According to r2SCAN meta-GGA, tetragonal KLi3Te2 [P4/nmm] has a formation energy of -1.2 eV per atom.

According to HSE06 hybrid DFT, cristobalite-type boron arsenate has a formation energy of -1.8 eV per atom.

At the r²SCAN+rVV10 level, Rb3SbS2F4 [P3m1] shows a formation energy of -2.1 eV per atom.

At the GGA-PBE level, orthorhombic TiOBr (titanium oxybromide) [Pmmn] shows a formation energy of -2.1 eV per atom.

At the HSE06 hybrid DFT level, orthorhombic Cs3(NO2)2(N3) [Imm2] shows a formation energy of -0.6 eV per atom.

At the GGA-PBE level, cubic Li2MgGe [F-43m] shows a formation energy of -0.3 eV per atom.

At the GGA-PBE level, Na3TaTe4 [P-43m] shows a formation energy of -0.6 eV per atom.

Experimentally, Y2O3 (Ia-3) has a formation enthalpy of -1906.7 kJ/mol, or -3.9523 eV/atom. According to r2SCAN meta-GGA, orthorhombic Y2O3 (yttrium oxide) [Pmma] has a formation energy of -3.8 eV per atom.

At the r2SCAN meta-GGA level, CsInF3 [Fm-3m] shows a formation energy of -2.7 eV per atom.

At the r2SCAN meta-GGA level, hexagonal La8Ni8I3 [P-6m2] shows a formation energy of -0.6 eV per atom.

According to r2SCAN meta-GGA, orthorhombic U2Si [Cmcm] has a formation energy of -0.2 eV per atom.

According to r²SCAN+rVV10, rhombohedral NaTcCl6 [R-3] has a formation energy of -1.2 eV per atom.

According to r²SCAN+rVV10, tetragonal RbZn4SiSb2 [P4/mmm] has a formation energy of -0.2 eV per atom.

At the r²SCAN+rVV10 level, monoclinic TaRe2Te3 [Pm] shows a formation energy of -0.2 eV per atom.

At the r2SCAN meta-GGA level, orthorhombic NaLiMg2F6 [Pmc21] shows a formation energy of -3.5 eV per atom.

When CaFe2O4 (Pnma) is measured, the formation enthalpy is -1476.5 kJ/mol (298 K). According to GGA-PBE, monoclinic CaFe2O4 (calcium ferrite) [Cc] has a formation energy of -1.8 eV per atom.